Rb2TeCl2Br4 (I4/m, #87) | LDA (remark: doubtful: it includes the strain energy of another functional's geometry) | heat of formation -1.38 eV per atom
Ag3Au5Sn8 intermetallic (C2/m, #12) | rMS-RPBEl (remark: doubtful: it includes the strain energy of another functional's geometry) | heat of formation -0.17 eV per atom
Sn2Ge2S3Se5, Ga substituting for Ge (next to 2 S and 4 Se) in a sheet, 1 in 4 | HSE06 | computed max. energy gap near E_F 0.973 eV | computed gap between the highest occupied and lowest unoccupied levels 0.000 eV
TeAsI (P2_1/m, #11), 2D slab, 1-layer | rVV10 | cleaving energy 0.34 J/m²
NbRh (P21/m), (010) surface, 11.4 Å film | optPBE-vdW | vacuum work function 4.69 eV
SrRh2Zn2 intermetallic (I4/mmm, #139), (100) face, 6.4 Å thin film | r2SCAN | surface energy σ 1.26 J/m²
AgRh3Pt5 intermetallic (Fmm2, #42) | r2SCAN | a-axis lattice constant 3.922 Å | cell parameter along the b axis 11.75 Å | cell length c 11.68 Å | mass density 17.18 g/cm^3 | mean nearest-neighbour (NN) spacing 2.724 Å | average distance between Pt and its 12 nearest neighbours 2.768 Å
Zr3TaC2N2 (R-3m), (11-20) surface, 6.4 Å film | HSE06 (remark: doubtful: it includes the strain energy of another functional's geometry) | surface energy σ 3.25 J/m²
magnesium lanthanum rhodium germanide (MgLaRhGe2) (I-4m2, #119), (100) face, 6.2 Å thin film | HSE06 (remark: doubtful: it includes the strain energy of another functional's geometry) | surface energy σ 1.42 J/m²
Mg4In2N (I41/amd), (110) surface, 6.2 Å film | r2SCAN+rVV10 | density of states within about 0.2 eV of the Fermi energy 0.435 states/eV per atom
zirconium niobium molybdenum sulfide (ZrNb2MoS8) (Imm2, #44), neutral hydrogen interstitial (H(i)), 24 atoms per supercell | HISS (remark: doubtful) | total spin magnetic moment of the cell 2.989 μ_B
Rh2PtIn intermetallic (I4/mmm, #139), (100) face, 8.0 Å thin film | HISS | computed VBM–CBM gap 0.00 eV
chromium oxide (Cr2O3) (Immm, #71) | sX-LDA (remark: not the ground state) | magnetization M 1.20 Bohr magnetons per atom
magnesium scandium tungsten oxide (Mg2ScWO6) (R3, #146), lithium at the magnesium position (Li(Mg)) (site 2 of 2), 1/8 substitution | HSE06 (remark: doubtful: the cells may be in different spin or electronic states, so their differences needn't come from the stated change) | density of states within about 0.4 eV of the Fermi energy 0.309 states/eV per atom
Sn2Pb3STe4 (Imm2) | PET-MAD-S 1.6 (machine-learned potential) | G_H 16.36 GPa | Young's modulus E in the Hill approximation 42.14 GPa | highest zone-center phonon frequency of the computed cell 171.4 1/cm | VRH Poisson's ratio 0.288 | polycrystalline P-wave velocity 2.787 km/s | polycrystalline transverse sound velocity 1.520 km/s
rock-salt ThC, (001) face, 10.6 Å thin film | HSE06 | computed VBM–CBM gap 0.00 eV [lab value: bulk ThC (Fm-3m): band gap = 0 eV (a metal, no gap)]
Cs2Ga2As2O (C2/m, #12) | PBEsol | mean atomic volume 25.9 Å³ per atom
MgSc2In intermetallic (Fm-3m, #225), calcium at the magnesium position (Ca(Mg)), 1/8 substitution | PBEsol | density of states within about 0.4 eV of the Fermi energy 0.880 states/eV per atom
Cd3Al2GaAs3Se3 (Cm, #8) | PBEsol | mean atomic volume 25.2 Å³ per atom
fcc Co, indium at a substitutional site (In(Co)), 1/27 substitution | LDA (remark: doubtful: it includes the strain energy of another functional's geometry) | energy of substitution 0.64 eV
sodium calcium aluminum phosphide (Na3Ca3AlP4) (P6_3mc, #186), neutral interstitial phosphorus (P(i)), 44 atoms per supercell | r2SCAN+rVV10 | computed max. energy gap near E_F 0.458 eV | computed gap between the highest occupied and lowest unoccupied levels 0.292 eV
lanthanum palladium gallium germanide (La3PdGa3Ge2) (P-62m, #189), (10-10) face, 18.8 Å thin film | r2SCAN | computed VBM–CBM gap 0.00 eV
B2 PdCu (Pm-3m, #221), rhenium at the copper position (Re(Cu)), 1/16 substitution | r2SCAN+SOC | density of states within about 0.4 eV of the Fermi energy 0.515 states/eV per atom
YPdSn (P31m), neutral Sn vacancy, 27-atom cell, from the pure elements | r2SCAN | ΔE_f 2.46 eV